bare monoclinic HfO2(-111), band of the Hf-O stretch of O bonded to Hf and Mo (mixed with the Mo-O stretch of O bonded to three Hf and Mo; Hf-O stretch of O bonded to two Hf and Mo; one mode per cell) at the reacting site after the step MoO2Cl2 → MoO2Cl* + Cl*, 1.3 nm² cell; r2SCAN+rVV10 (remark: such values missed their lab check in r2SCAN+rVV10; the product may have lower forms); harmonic frequency: 488 cm^-1
α-cristobalite SiO₂(101) surface with 4.9 single silanol groups per nm², C atom (in C5H5FeO3; bonded to H, 2 C and Fe; one of 3 alike) of the adsorbed product of the step O-Fe(C5H5)* + O3 → O-Fe(C5H5O3)* (earlier: FeCp2 binds at O-H and loses Cp as CpH), coverage 0.61 per nm²; r2SCAN+rVV10 (remark: the product may have lower forms); carbon–hydrogen bond length: 1.08 Å; length of the shortest carbon–carbon bond: 1.42 Å; longest C-C bond distance: 1.51 Å; carbon–iron bond length: 2.04 Å; z coordinate relative to the highest non-hydrogen atom of the slab without adsorbate: 2.0 Å
HfZrO4 (Pc), F on O's site next to N on O's site, polar orthorhombic phase, Hf and Zr in alternate (001) planes, charge +1, spin 1/2, on the O site with 1 Hf and 2 Zr at a mean 2.11 Å and the O site with 2 Hf and 1 Zr at a mean 2.11 Å, about C1 symmetry, nucleus: Hf with 1 N at 2.11 Å and 6 O at 2.12 to 2.23 Å, 2.11 Å from the atom with the most spin; hybrid DFT (HSE06) (remark: this charge is never the stable one; the isotropic part lacks core polarization); ¹⁷⁷Hf HFC principal value A_ii (lowest in magnitude): -23.9 MHz; ¹⁷⁷Hf HFC principal value A_ii (second largest in magnitude): -25.5 MHz; largest-magnitude principal value of the ¹⁷⁷Hf hyperfine tensor: -26.3 MHz
3C-SiC (F4̄3m), Al–B complex (Al(Si)–B(Si)), in its lowest form at each charge; DD-r2SCAN (remark: the pair may not be bound; not checked against measurements); relaxation volume (charge state -2, electron reservoir at the VBM): -1.9 Å^3; relaxation volume in charge state -2 with the Fermi level at the conduction band minimum: -1.3 Å^3; biaxial strain coefficient of the defect formation energy ((001) plane, tensile positive), lowest value over all orientations, charge state -2, Fermi energy at the valence-band edge: 30 meV/%; (dE_f/dε_∥)_max over orientations, (001) biaxial strain, tension positive, q = -2, E_F = E_VBM: 40 meV/%; rate of change of the formation energy with uniaxial-stress tensile strain along [110], q = -2, Fermi energy at the valence band edge, lowest value over orientations: 15 meV/%; max ∂E_form/∂ε for [110] uniaxial stress, tension positive, maximum taken over orientations, charge state q = -2, ε_F = VBM: 24 meV/%
sinoite (Si₂N₂O), Cu incorporated on the Si sublattice (Cu(Si)), net spin 3 μB at charge 0 and 2 μB at charge -1; DFT (r2SCAN) (remark: such values missed their lab check); luminescence band width at 0 K for capture of an electron by the defect with charge 0: 0.49 eV
AlAs, Ge–vacancy complex (Ge(Al)–V(Al)), in the lowest form on its migration path; DFT (r2SCAN) (remark: not checked against measurements); lowest eigenvalue of the elastic dipole tensor in charge state -2, with the Fermi level at the VBM (positive for lattice expansion): -5.5 eV; middle of the three eigenvalues of the elastic dipole P, charge state q = -2, Fermi level pinned at the VBM, P > 0 for expansion: -5.1 eV; maximum eigenvalue of the elastic dipole tensor P_ij for q = -2 and E_F = E_VBM (positive = expansive): -4.8 eV
AlN, Pd incorporated on the Al sublattice (Pd(Al)), charge -1, spin 1, about Cs symmetry, nucleus: Al with 4 N at 1.81 to 1.90 Å, 3.16 Å from the atom with the most spin, mean of 2 alike; DD-PBE0 on HSE06 geometries (remark: the isotropic part lacks core polarization); a_iso(²⁷Al): 2.39 MHz; ²⁷Al anisotropic hyperfine constant b (A∥ = a + 2b): 0.61 MHz
cubic In₂O₃, Ca incorporated on the In sublattice (Ca(In)), on the In site with 6 O neighbours at a mean 2.18 Å, net spin 1 μB at charge 0 and 0 μB at charge -1; DD-r2SCAN (remark: the same atoms are lower as another defect; the host also self-traps holes; from an extrapolated curve; such barriers missed their lab check, and real ones can be far lower); E_b,p (classical, CC diagram, q = -1 before capture): 0.01 eV; ΔE_b for h⁺ capture (Marcus), initial charge state -1: 0.00 eV
Ge (Fd-3m), ordered alloy with In on 1 of 16 Ge sites, neutral Ge15In cell of symmetry F-43m, in shear on (111) along [11-2], other stresses relaxed; DFT (r2SCAN); elastic strain energy per atom at a shear strain of 21%: 92.6 meV/atom; elastic strain energy per atom at a shear strain of 24.5%: 121.1 meV/atom; elastic strain energy per atom at a shear strain of 25.9%: 132.7 meV/atom; elastic strain energy per atom at a shear strain of 28%: 150.2 meV/atom; elastic strain energy per atom at a shear strain of 31.5%: 179.1 meV/atom; elastic strain energy per atom at a shear strain of 35%: 207.7 meV/atom
hexagonal TaN (P6̄2m), Na diffusing interstitially; DFT (r2SCAN); net atomic charge of Na from Bader analysis, lowest-energy state: 0.72 e; μ(Na) in the lowest-energy state: 0 μB; ground-state relaxation volume: 12.5 Å^3; shortest Na-N distance in the lowest-energy state: 2.24 Å; shortest Na-Ta distance in the lowest-energy state: 2.27 Å
Si(001)-(2×1) slab with the remaining surface sites passivated by chlorine, band of the antisymmetric Si-Cl stretch of Cl bonded to Si (one mode per cell) at the reacting site after the step SiHCl3(g) → SiHCl2* + Cl* (at the two atoms of one dimer (bare Si and bare Si)), 2.4 nm² cell; rev-vdW-DF2 (remark: the product may have lower forms); bond length averaged over the stretching bonds: 2.053 Å
α-Al₂O₃, Cl–Si complex (Cl(O)–Si(Al)), in its lowest form at each charge; DD-r2SCAN (remark: not checked against measurements); relaxation volume in charge state 0: 18.7 Å^3; formation energy sensitivity to equibiaxial tensile strain in the (001) plane for the defect with charge 0, ∂E_form/∂ε: -546 meV/%; minimum ∂E_form/∂ε over orientations, uniaxial tension along [100] with lateral relaxation, charge state 0: -225 meV/%; dE_f/dε for uniaxial stress ∥ [100] (ε > 0 in tension, q = 0, max. over orientations): -163 meV/%
β-Si3N4(0001) with 6.0 OH and 6.0 NH per nm², band of the Si-O stretch of OH bonded to Si (mixed with the antisymmetric Si-N stretch of NH bonded to two Si; one mode per cell) at the reacting site after the step O-H* + HfCl4 → O-HfCl3* + HCl, 1.5 nm² cell; HSE06-D3(BJ) (remark: the product may have lower forms); bond length averaged over the stretching bonds: 1.631 Å
H-abstraction step of adsorbed Mo((CH₃)₃CN)2(N(CH₃)₂)2 on Mo(321) at an Al areal density of 5.4 nm⁻², yielding Mo((CH₃)₃CN)2(CH₃NCH₂)(N(CH₃)₂)* and H*, 1.67 nm² cell; r2SCAN+rVV10//rev-vdW-DF2 (remark: the same calculation in rev-vdW-DF2 missed its lab check on clean surfaces' barriers); barrier height from the adsorbed reactant to the transition state: 0.51 eV; transition-state energy referenced to the vapour-phase reactant: -2.91 eV
Sn diffusion in fcc Rh (bulk); RPBE (remark: the same calculation in r2SCAN missed its lab check); Sn_Rh–V_Rh pair migration barrier: 1.77 eV
bare Ir(111) surface, surface Ir atom (bonded to 9 Ir, and to Ti of the adsorbate; level with the adsorbate-free surface's top heavy atom) beside intact adsorbed Ti(OMe)4, coverage 0.98 per nm²; PBEsol ΔSCF on r2SCAN+rVV10 geometries (remark: its lab check passed, but had no case like this); binding energy of the Ir 4f7/2 photoemission line (zero at the Fermi level, calibrated using one measured line): 60.41 eV; E_B(Ir 4f7/2) − E_B(substrate Ir 4f7/2): -0.40 eV
SiO₂ (amorphous, Si:OH = 6:1, model formula Si₃₆O₇₅H₆), reaction Si-O + H2S → Si-SH + H-O of one molecule with one Si-O bond, at one 1.61 Å bond picked for a low product, with the attacked Si bonded to 4 O, and the leaving O to 2 Si at an angle of 141° to the bond; r2SCAN+rVV10 (remark: barely checked against measurements; the glass is a bond-switching model; probably about 0.2 eV too low, to judge by coupled cluster on molecules); energy of the activated complex relative to the free gas and the bare glass: 1.56 eV; E_a (from the molecule's lowest state next to the bond): 1.87 eV
hydroxylated β-Ga₂O₃(010) surface (5.8 terminal OH nm⁻², 5.8 bridging OH nm⁻²), reaction OH* + HCOOH → O2CH* + H2O (surface group's replacement), 1.37 nm² cell; HSE06-D3(BJ)//r2SCAN+rVV10 (remark: not checked against measurements; no saddle was found; the barrier from the intact adsorbed state is unknown); overall barrier height, largest energy difference between any state and a later, higher one, counting desorption: 0.69 eV
wurtzite-structure ZnO with 8.33% of its cation sites occupied by Be, (0001) film at -3% biaxial strain, one quasi-random Zn44Be4O48 cell, lowest unconstrained path found for polarization reversal in 48 formula units; DFT (r2SCAN) (remark: not checked against measurements); polarisation switching barrier: 69.0 meV per formula unit
GaAs, Si–vacancy complex (Si(Ga)–V(Ga)), charge 0, Cs symmetry, local vibrational mode: the 2nd highest of 3; HSE06 at r2SCAN's lattice (remark: the ground state's spin is unsure); harmonic vibrational frequency (64-site supercell, single k-point): 373 cm^-1
reaction NH3* + F* → NH2* + HF* on Ru(0001) precovered with 13.8 O per nm², 1.02 nm² cell; optB88-vdW//rev-vdW-DF2 (remark: the same calculation in rev-vdW-DF2 missed its lab check on clean surfaces' barriers; the layer rearranges into a higher form than its reference, and a lower one may exist); activation energy relative to the separately adsorbed reactants: 0.48 eV; reverse barrier referenced to the products adsorbed separately: 0.71 eV; coverage-induced shift of the transition-state energy from its clean-surface value, both relative to the gas phase: 1.64 eV
the reaction SiCl3I* → SiCl2I* + Cl* on Sc/Si-terminated ScSi(010) (axes c < a < b); harmonic transition-state theory on rev-vdW-DF2 (remark: this method missed its lab check on barriers; it probably has a faster way to split; only an estimate, as no saddle converged; a reactant or product has no intact minimum); 300 °C reverse rate constant per site at unit coverages, log10(k/s⁻¹): -24.2
hydroxylated wurtzite ZnO(0001), with 5.6 bridging OH per nm², Ga atom (in C2H7GaNO; bonded to O and N, and to 2 O of the surface) of the adsorbed product of the step O-Ga(NMe2)2* + H2O → O-Ga(NMe2)(OH)* + HNMe2 (earlier: Ga(NMe2)3 monomer binds at O-H and loses NMe2 as HNMe2), coverage 0.92 per nm²; PBEsol ΔSCF on r2SCAN+rVV10 geometries (remark: not checked against measurements; the slab has an unscreened polarization field; the product may have lower forms); core-level Ga 2p3/2 binding-energy shift (relative to Ga bonded to 3 N in gaseous Ga(NMe2)3): -2.71 eV
amorphous In-Zn-O with In:Zn = 2:1, O atom (bonded to 3 In; 3.87 Å from the defect) at interstitial H (charge -1; as H on metal; nearest metals In at 1.8 Å, In at 1.9 Å, In at 3.0 Å, In at 3.4 Å and Zn at 3.7 Å); LAK on r2SCAN geometries (remark: such values missed their lab check; a learned potential made the glass; usually not the lowest form at this charge; includes a lasting rearrangement of the glass); ¹⁷O quadrupolar coupling constant C_Q: 3.48 MHz